r2SCAN meta-GGA gives Ag₅Ga in C2/m a G of 21 GPa and a tensile modulus of 58 GPa.

r2SCAN meta-GGA predicts that MnAl₃ in Pm3̄m has an incompressibility of 93 GPa.

r2SCAN meta-GGA gives Ba₂O in P4/nmm a heat of formation of -1.8 eV per atom.

r2SCAN meta-GGA gives RbCuHfSe₃ in P2₁/m a magnetic moment per atom of 0.0 μB/atom.

r2SCAN meta-GGA predicts that LaPd₄In₂ in I4/mmm has a mean atomic volume of 19 Å³ per atom.

r2SCAN meta-GGA predicts that MoOs₃ in P6₃/mmc has an incompressibility of 385 GPa.

HSE06 hybrid DFT predicts that CdBe₃Se₄ in R3m has a calculated bandgap energy of 2.5 eV.

r2SCAN meta-GGA gives Ge3SiO8 in P3221 a magnetic moment per atom of 0.0 μB/atom.